Simulation summary

Crystal  Space group  System  Theory  Calculated smallest direct gap [eV]  experiment
hexagonal HfSiC2  P6_3mc, No. 186  under an applied pressure of 10 GPa  r2SCAN meta-GGA  1.349  -
CuAgSi2N2O2  Pm  -  RS-DDH  2.977  -
orthorhombic GaAsO4 (gallium arsenate)  Cmmm, No. 65  keeping the AlAsO4 lattice  ωB97X  8.809  -
tetragonal In5AsSb4  I-4m2, No. 119  -  HISS+SOC  0.191  -
rhombohedral AlBN2  R3m, No. 160  +1.5% axial strain along [0001] at fixed cross-section  HSE06 hybrid DFT  5.144  -
tetragonal AgGaSe2 (silver gallium selenide)  P-4m2, No. 115  +0.8% [110] uniaxial strain  MS0  0.156  unstrained AgGaSe2 (chalcopyrite, I-42d): band gap 1.8 eV (298 K)
SbInF6  R-3  on the lattice of SbRhF6  r2SCAN meta-GGA  3.939  -
orthorhombic In4AsSb3  Pmm2, No. 25  -  HSE06 hybrid DFT  0.205  -
orthorhombic Mg2Zn3Se4Te  Imm2, No. 44  under an applied pressure of 8 GPa  AK13  3.261  -
rhombohedral SnGe4S2Se3  R3m, No. 160  -  TASK  0.410  -
orthorhombic MgLaNO  Pmc2_1, No. 26  -  DD-r2SCANH  2.676  -
RbAuSe  Cmcm  on the lattice of CsAuSe  GW (G₀W₀@PBE)  3.264  -